{"compound": "tetragonal ordered Sc0.625Al0.375N", "space_group": "No. 99", "system": "Al_Sc^0 (site 1 of 4), 32-atom cell, μi = μi(pure element)", "method": "PBEsol", "ΔEf [eV]": 2.0}
{"compound": "Cu2CrS4", "space_group": "I-42m", "system": "sheet, 1 layer", "method": "optB88-vdW", "remark": "doubtful: it includes the strain energy of another functional's geometry", "enthalpy of formation [eV per atom]": -0.4}
{"compound": "tetragonal Al4CuMo", "space_group": "No. 139", "system": "Cd_Al, substitution level 1/16", "method": "LDA", "average DOS within approximately ±0.4 eV of the Fermi level [states/eV per atom]": 0.169}
{"compound": "hexagonal HNiOCl", "space_group": "No. 186", "system": "(11-20) slab, film 8.3 angstroms in thickness", "method": "HSE06", "surface formation energy [J/m²]": 0.3}
{"compound": "tetragonal PdFe2Zr5", "space_group": "No. 140", "method": "HISS", "average DOS within approximately ±0.4 eV of the Fermi level [states/eV per atom]": 0.501}
{"compound": "tetragonal SnZn2Ag2", "space_group": "No. 127", "system": "(101) slab, film 10.7 angstroms in thickness", "method": "HSE06", "remark": "doubtful", "average DOS within approximately ±0.2 eV of the Fermi level [states/eV per atom]": 0.237}
{"compound": "trigonal MgRbSbBr6", "space_group": "No. 149", "system": "(11-20) slab, film 10.6 angstroms in thickness", "method": "HSEsol", "electron affinity [eV]": 3.6}
{"compound": "tetragonal Ni2CoV2Si4", "space_group": "No. 107", "system": "(100) slab, film 5.7 angstroms in thickness", "method": "PBEsol", "surface formation energy [J/m²]": 1.9}
{"compound": "rhombohedral MnPbNa2Br6", "space_group": "No. 146", "system": "S_Br (site 1 of 2), substitution level 1/18", "method": "r²SCAN+rVV10", "total magnetization of the cell [μ_B]": 14, "largest local magnetic moment (spin contribution) [μ_B]": 4.595}
{"compound": "tetragonal Cu4KS3", "space_group": "No. 123", "method": "HSE06", "average DOS within approximately ±0.4 eV of the Fermi level [states/eV per atom]": 0.356}
{"compound": "tetragonal Al8Pt", "space_group": "No. 139", "system": "He_i^0, Al-rich case, periodic cell with 27 atoms", "method": "HSE06", "remark": "doubtful: it includes the strain energy of another functional's geometry", "ΔEf [eV]": 3.8}
{"compound": "tetragonal CuGeP2", "space_group": "No. 122", "system": "(110) slab, film 7.5 angstroms in thickness", "method": "r2SCAN", "WF [eV]": 5.1}
{"compound": "hexagonal NiMg2Si", "space_group": "No. 194", "system": "(10-10) slab, film 7.1 angstroms in thickness", "method": "r2SCAN", "surface formation energy [J/m²]": 1.5}
{"compound": "trigonal TiHfSi", "space_group": "No. 157", "system": "vanadium atom occupying a Ti lattice site, substitution level 1/9", "method": "r2SCAN", "average DOS within approximately ±0.4 eV of the Fermi level [states/eV per atom]": 0.529}
{"compound": "Ag5In2Sn", "space_group": "Pmmm", "system": "Zn substituting for In, 12.5% Zn", "method": "PBEsol", "average DOS within approximately ±0.4 eV of the Fermi level [states/eV per atom]": 0.305}
{"compound": "MgZn2V2O8", "space_group": "C2/m", "method": "RPA@r²SCAN", "E_mix (ref. Mg3V2O8 and Zn3V2O8, both R-3m) [meV/atom]": -5.127}
{"compound": "hexagonal CuCaAs", "space_group": "No. 189", "system": "(10-10) slab, film 11.7 angstroms in thickness", "method": "PBEsol", "WF [eV]": 2.5}
{"compound": "PdNiF6", "space_group": "R-3", "system": "(10-10) surface, 4.3 Å film", "method": "HSE12", "net magnetic moment μ [μB/atom]": 0.4}
{"compound": "rhombohedral SnPbRb2F6", "space_group": "No. 146", "system": "Cl_F (next to 1 Sn), substitution level 1/24", "method": "LDA", "remark": "doubtful: it includes the strain energy of another functional's geometry", "substitution energy E_sub [eV]": 1.9}
{"compound": "L12 GaPu3", "system": "(111) slab, film 10.3 angstroms in thickness", "method": "PBEsol", "remark": "not the ground state", "⟨dNN⟩ [Å]": 3.079, "vertical distance between the film's topmost and bottommost nuclei [Å]": 7.782, "shortest interatomic contact [Å]": 3.073}
{"compound": "Pt3TeS4Se", "system": "V_S^0 (site 2 of 2) in a sheet, 36-atom simulation cell", "method": "rev-vdW-DF2", "remark": "doubtful", "ionisation energy [eV]": 5.2}
{"compound": "cubic Y3MgN", "space_group": "No. 221", "system": "V_N^0, 40-atom simulation cell", "method": "PBEsol", "average DOS within approximately ±0.4 eV of the Fermi level [states/eV per atom]": 0.932}
{"compound": "trigonal ordered In0.75Al0.25As", "space_group": "No. 156", "system": "As_Al^0, 32-atom cell, μi = μi(pure element)", "method": "HSE06", "remark": "doubtful: it includes the strain energy of another functional's geometry", "ΔEf [eV]": 2.2}
{"compound": "RuAuZn2", "space_group": "P4/mmm", "system": "neutral Zn-on-Au antisite, 32-atom cell", "method": "PBEsol", "average DOS within approximately ±0.4 eV of the Fermi level [states/eV per atom]": 0.408}
{"compound": "rhombohedral Ag3NO3Se", "space_group": "No. 161", "system": "Sn_N, substitution level 1/4", "method": "PBEsol", "remark": "doubtful", "calculated maximum bandgap in the neighbourhood of the Fermi energy [eV]": 0.220}
{"compound": "tetragonal Ga4RhIr2", "space_group": "No. 139", "method": "r²SCAN+SOC", "average DOS within approximately ±0.4 eV of the Fermi level [states/eV per atom]": 0.394}
{"compound": "tetragonal Al2Ru", "space_group": "No. 139", "system": "Nb_Al, substitution level 1/18", "method": "MACE-MPA-0 (machine-learned potential)", "substitution energy E_sub [eV]": 1.3}
{"compound": "tetragonal ordered Sc0.5Al0.5N", "space_group": "No. 99", "method": "r2SCAN", "lattice parameter a [Å]": 3.068, "c-axis lattice parameter [Å]": 12.73}
{"compound": "rhombohedral Pt2RbSe3", "space_group": "No. 166", "system": "V_Se^0, 24-atom simulation cell", "method": "AM05", "calculated energy gap between occupied and unoccupied states [eV]": 0.107}
{"compound": "Y3Sc4N7", "space_group": "R-3m", "method": "PBEsol", "remark": "doubtful: it relaxed to a cell whose proportions differ from the given one's by over 8%", "calculated energy gap between occupied and unoccupied states [eV]": 0.000}
{"compound": "Ba5TaN4F2", "space_group": "Amm2", "system": "neutral Ba vacancy (4-fold site), 36-atom cell", "method": "r²SCAN+SOC", "average DOS within approximately ±0.4 eV of the Fermi level [states/eV per atom]": 0.130}
{"compound": "tetragonal ordered Y4Ge2.5Sn0.5", "space_group": "No. 82", "system": "As_Ge (site 1 of 2), substitution level 1/10", "method": "r2SCAN", "average DOS within approximately ±0.4 eV of the Fermi level [states/eV per atom]": 0.523}